DFT results

Within optPBE-vdW, H2Pb2SOI2 (space group Cm) (remark: doubtful: the cell and its end members may not have kept one structure) is found to have an enthalpy of mixing ΔH_mix from the C2/m end members HPbOI and HPbSI of 38.80 meV/atom.